DFT results

compound & symmetry & system & functional & remark & distance from Be to its nearest atom (in the bulk, charge -1) [Å] & Löwdin charge of Be (in the bulk, charge -1) [e] \\
\hline
GaAs (gallium arsenide) & No. 216 & Be on Ga's site at the As core of the Lomer edge dislocation, Burgers vector 1/2⟨110⟩, line along ⟨110⟩, glide plane (001), core structure: 5/7 ring, one defect per 16.0 Å of line & r²SCAN & the crystal between the cell's cores is strongly sheared & 2.29 & 1.36 \\